Compound	Space group	System	Theory	Remark	Result	experiment
3C-SiC	F-43m	-1.6% uniaxial strain along [110]	PBE+D3(BJ)	-	hole mass (harmonic mean over directions) 0.509 m_e; energy relative to the unstrained cell 4.053 meV/atom; uniaxial stress, positive in tension -7.767 GPa	unstrained SiC (3C, F-43m): hole mass 0.45 m_e
hexagonal CdS	P6_3mc	lattice fixed to that of CdSe	LDA	-	hole mass (harmonic mean over directions) 0.258 m_e	unstrained CdS (P63mc): hole mass 0.8 m_e (density-of-states)
hexagonal Li3P	-	biaxially strained by +2% in the (11-20) plane, cell otherwise fixed	LDA	-	hole mass (harmonic mean over directions) 0.589 m_e	-
trigonal Mg2SrN2	P-3m1	-	PBE+D3	-	hole mass (harmonic mean over directions) 0.440 m_e	-
tetragonal AlGa2P3	I-4m2	-	PBEsol	-	hole mass (harmonic mean over directions) 0.252 m_e	-
2H-SnS2	-	-	PBE+D3(BJ)	-	hole mass (harmonic mean over directions) 0.666 m_e; shear modulus (Hill average) 23.23 GPa; Young's modulus (Hill average) 57.27 GPa; elastic constant C11 126.4 GPa; elastic constant C12 32.86 GPa	-
trigonal PdK2C2	P-3m1	uniaxially strained by +1% along [0001]	GLLB-SC	doubtful	hole mass (harmonic mean over directions) 0.800 m_e	-
trigonal Al3AsSb2	P3m1	[0001] axis strained by +3%, remaining dimensions unchanged	WC	doubtful: the gap is so narrow that the bands may be inverted	hole mass (harmonic mean over directions) 0.158 m_e	-
wurtzite BP	-	-	PBE	-	hole mass (harmonic mean over directions) 0.365 m_e	-
ScGaN2	P3m1	-	r2SCAN+SOC	-	hole mass (harmonic mean over directions) 2.300 m_e	-
tetragonal LiPN2	I-42d	external pressure of 10 GPa	PBEsol+D3	-	hole mass (harmonic mean over directions) 1.211 m_e	-
tetragonal BGaP2	P-4m2	-	PBE+D3(BJ)	-	hole mass (harmonic mean over directions) 0.248 m_e	-
lonsdaleite Si	-	-	revPBE	-	hole mass (harmonic mean over directions) 0.258 m_e	Si (phase not stated): hole mass 0.16 m_e (smallest effective mass)
AgNCO	R3m	-	LDA	doubtful	hole mass (harmonic mean over directions) 1.126 m_e	-
zinc-blende AlAs	F-43m	uniaxially strained by -1% along [001]	PBE+D3(BJ)	-	hole mass (harmonic mean over directions) 0.240 m_e; energy relative to the unstrained cell 0.522 meV/atom; uniaxial stress, positive in tension -0.724 GPa	-
B3 AlSb	-	[111] axis strained by +2.25%, remaining dimensions unchanged	PBEsol	-	hole mass (harmonic mean over directions) 0.164 m_e; energy relative to the unstrained cell 4.756 meV/atom; uniaxial stress, positive in tension 2.248 GPa	unstrained AlSb (F-43m): hole mass 0.4 m_e